Q: What does scalar-relativistic r2SCAN give for a free pair of neutral titanium and niobium atoms (lowest state found, referenced to the free atoms) (remark: not checked against measurements)?
A: The energy relative to the separated atoms at R = 0.25 Å is 9411.6 eV, the energy relative to the separated atoms at R = 0.3 Å is 6248.6 eV, the energy relative to the separated atoms at R = 0.35 Å is 4233.8 eV, the energy relative to the separated atoms at R = 0.4 Å is 2923.7 eV, the energy relative to the separated atoms at R = 0.45 Å is 2095.9 eV and the energy relative to the separated atoms at R = 0.5 Å is 1542.2 eV.

Q: What does scalar-relativistic MP2 give for a free pair of neutral nickel and ruthenium atoms (lowest state found, referenced to the free atoms) (remark: not checked against measurements; less sure, as one determinant describes the pair poorly; far from CCSD(T), as second order isn't enough)?
A: The energy relative to the separated atoms at R = 1.3 Å is 20.58 eV.

Q: What does scalar-relativistic CCSD(T) give for an isolated pair of neutral B and Re atoms (lowest electronic state found, relative to the separate atoms) (remark: not checked against measurements)?
A: The energy relative to the separated atoms at R = 0.5 Å is 583.3 eV and the energy relative to the separated atoms at R = 0.6 Å is 326.9 eV.

Q: What does scalar-relativistic PBE0 give for a free pair of neutral boron and rubidium atoms (lowest state found, referenced to the free atoms) (remark: not checked against measurements)?
A: The energy relative to the separated atoms at R = 0.125 Å is 8774.8 eV, the energy relative to the separated atoms at R = 0.15 Å is 6332.1 eV, the energy relative to the separated atoms at R = 0.2 Å is 3649.8 eV, the energy relative to the separated atoms at R = 0.25 Å is 2344.9 eV, the energy relative to the separated atoms at R = 0.3 Å is 1617.1 eV and the energy relative to the separated atoms at R = 0.35 Å is 1137.6 eV.

Task: estimate the scalar-relativistic ωB97M-V result for an isolated pair of neutral Li and Be atoms (lowest electronic state found, relative to the separate atoms) (remark: not checked against measurements).
Answer: energy relative to the separated atoms at R = 2 Å 0.257 eV and energy relative to the separated atoms at R = 2.2 Å -0.097 eV

Q: What does scalar-relativistic r2SCAN give for a free pair of neutral magnesium and yttrium atoms (lowest state found, referenced to the free atoms) (remark: not checked against measurements)?
A: The energy relative to the separated atoms at R = 0.2 Å is 8859.4 eV, the energy relative to the separated atoms at R = 0.25 Å is 5512.5 eV, the energy relative to the separated atoms at R = 0.3 Å is 3593.7 eV, the energy relative to the separated atoms at R = 0.35 Å is 2456.4 eV, the energy relative to the separated atoms at R = 0.4 Å is 1754.3 eV and the energy relative to the separated atoms at R = 0.45 Å is 1296.8 eV.

Task: estimate the scalar-relativistic Hartree-Fock result for a free pair of neutral cobalt and yttrium atoms (lowest state found, referenced to the free atoms) (remark: not checked against measurements).
Answer: energy relative to the separated atoms at R = 1.2 Å 40.91 eV, energy relative to the separated atoms at R = 1.3 Å 26.54 eV, energy relative to the separated atoms at R = 1.4 Å 17.95 eV, energy relative to the separated atoms at R = 1.5 Å 13.01 eV, energy relative to the separated atoms at R = 1.6 Å 10.20 eV and energy relative to the separated atoms at R = 1.8 Å 6.031 eV

Q: What does scalar-relativistic Hartree-Fock give for a free pair of neutral oxygen and gallium atoms (lowest state found, referenced to the free atoms) (remark: not checked against measurements)?
A: The energy relative to the separated atoms at R = 0.4 Å is 956.9 eV, the energy relative to the separated atoms at R = 0.45 Å is 672.7 eV, the energy relative to the separated atoms at R = 0.5 Å is 484.7 eV, the energy relative to the separated atoms at R = 0.6 Å is 268.7 eV, the energy relative to the separated atoms at R = 0.7 Å is 159.1 eV and the energy relative to the separated atoms at R = 0.8 Å is 97.83 eV.